{"compound": "PdSi(011) [Pnma] on a BaO(100) [Fm3̄m] substrate", "method": "r2SCAN+rVV10 with HSE06 band edges", "remark": "this method failed a lab check: a barrier's change between two metals on one substrate", "Φ_Bn [eV]": 0.738, "Φ_Bp [eV]": 2.49}
{"compound": "TiAl in contact with ZnS(001)", "method": "r2SCAN with HSE06 band edges", "remark": "this method failed a lab check: a barrier's change between two contacts on one III–V crystal; this method failed a lab check: a barrier's change between two nitrides or other such compounds on Si or Ge", "Φ_Bn [eV]": 0.916, "Φ_Bp [eV]": 2.44}